Simulation summary

[DD-r2SCAN] β-trisilicon tetranitride, Nb-on-Si substitution, net spin 0 μB at charge +1 and 1 μB at charge 0: mass-weighted displacement ΔQ between charge states +1 and 0 = 1.23 amu^½ Å, largest atomic displacement between the +1 and 0 charge states = 0.10 Å